DFT results

Al1 Pd4 Sc5 in P4/mmm, no. 123 / DFT-r2SCAN / free-carrier plasma energy without interband screening: 5.13 eV / lowest principal unscreened plasma frequency: 4.08 eV / lowest plasmon energy: 11.34 eV / −ε1/ε2 at 633 nm: 0.48 / total solar absorptance of an opaque surface: 41 % / luminous transmittance T_lum for a 10 nm thin film: 45 %